DFT results

Q: What does r2SCAN give for the recoil ejection of HfCl from the surface of initially bare monoclinic HfO2(-111), then modified (O replaced by 2 Cl: 0.8 per nm²) (kick along the outward normal to the group HfCl as a whole with ligands that it shared with its neighbours, which has 6 Hf-O and 1 Cl-Hf bonds to the surface and whose Hf lies 2.45 Å below the highest atom, 1.31 nm² cell at 0 K)?
A: The average Hf-O bond length to the surface before the kick is 2.13 Å, the r(Cl–Hf) of the bond to the substrate prior to the kick is 2.56 Å, the Hf-Cl bond length within the group before the kick is 2.67 Å, the Q_Bader(group) before recoil is 1.90 e, the atoms-in-molecules (AIM) charge on the kicked Hf before the impulse is 2.59 e and the mean Bader charge on the bonded Hf neighbors before the kick is 2.61 e.